DFT results

According to PBE+U, Pt₇Gd₂SiP₃ (I-4m2) has a net spin moment of 1.09 μB per atom.